Computed values

Crystal	Space group	Case	Functional	Remark	Work function φ [eV]
Ti2CrRh	P4/mmm	(110) surface, 8.5 Å film	PBEsol	-	4.49
tetragonal Ta2HfGe2	P4/mbm	(101) facet, 12.5 Å thick film	HSE06	-	3.91
tetragonal Al3Ni2Mn	P4/mmm	(110) facet, 7.9 Å thick film	HSE12	-	4.77
orthorhombic Ru5V3	Pbam	(100) facet, 10.4 Å thick film	r2SCAN	-	4.15
Hf3Se2	I4/mmm	sheet, 1 layer	optB88-vdW	doubtful	4.23
orthorhombic FeSc3C4	Immm	(100) facet, 5.0 Å thick film	HSE06	-	3.66
hexagonal Ga2VZr6	P-62m	(10-10) facet, 19.6 Å thick film	optB88-vdW	-	3.86
trigonal ordered Ta0.5Nb0.5W2	P-3m1	(11-20) facet, 9.0 Å thick film	optPBE-vdW	-	4.78
rhombohedral Sc2SiTe	R-3m	(10-10) facet, 4.5 Å thick film	PBEsol	-	3.89
cubic PtIrSi	F-43m	(110) facet, 11.9 Å thick film	LDA	-	5.39
MgRh3In2	Cmmm	(010) surface, 13.4 Å film	v2-sregTM	-	4.44
CaNi2Ga2	P4/nmm	(100) surface, 8.2 Å film	WC	-	3.68
tetragonal Ga2Pd3Mn	P4/mmm	(110) facet, 6.6 Å thick film	PBEsol	-	4.68
orthorhombic NiCo2Rb2S4	Fmmm	(110) facet, 7.3 Å thick film	r²SCAN+rVV10	-	3.78
ZnPt2Rh	-	film with its surfaces parallel to the (100) planes, approximately 8 Å in thickness, {110}-oriented in the parent tetragonal frame, iridium in place of the outermost platinum	HSE06	-	5.24
tetragonal AlGaBa	P4/nmm	(100) facet, 11.1 Å thick film	N12-SX	doubtful	2.51
tetragonal InCaAs	P4/nmm	(100) facet, 12.5 Å thick film	r2SCAN	doubtful	3.86
monoclinic AlAg2	C2/c	(100) facet, 10.6 Å thick film	HSE06	-	4.11
monoclinic AgAs2	P2_1/c	(001) facet, 15.4 Å thick film	PBEsol	-	4.77
tetragonal AlAg	P4/mmm	(100) facet, 7.1 Å thick film	PBEsol	-	3.94
tetragonal FeTi2	I4/mmm	(110) facet, 8.3 Å thick film	HSE06	-	4.15
tetragonal CrNb4N5	I4/m	(100) facet, 10.3 Å thick film	r²SCAN+rVV10	-	3.14
hexagonal InMgCa	P-62m	(10-10) facet, 6.9 Å thick film	vdW-DF2	-	2.42
tetragonal Ga3RhCa	I4mm	(100) facet, 10.5 Å thick film	optB88-vdW	-	3.97